Computed values

When the (110) surface of TiIr8 (I4/mmm) (23.0 Å film) is calculated with DFT-r2SCAN, the nearest-neighbor distance averaged over all atoms is 2.681 Å, the slab thickness between the outermost nuclei is 21.00 Å and the shortest interatomic distance d_min is 2.617 Å.
We ran r2SCAN+rVV10 on tetragonal Li₂TlCl₃ (P4̄m2) and found that its hole effective mass (harmonic mean over directions) is 1.658 m₀.
We ran SevenNet-0 (machine-learned potential) on a F_O center in cubic Sc₃GaO (Pm3̄m) (sublattice concentration 1/7) and found that its energy of substitution is 2.4 eV.
When a (110) slab of cubic Y₂ZnAl (Fm3̄m) (5.0 Å thick film) is calculated with DFT-PBEsol, the electronic DOS in a window of about ±0.2 eV centered on the Fermi energy is 1.072 states/eV per atom.